HSE06 hybrid DFT run on BaSr2Sc2O6 (I4/mmm) finished: theoretical maximum gap around the Fermi energy = 3.381 eV, theoretical energy separation between the highest filled and lowest empty states = 3.381 eV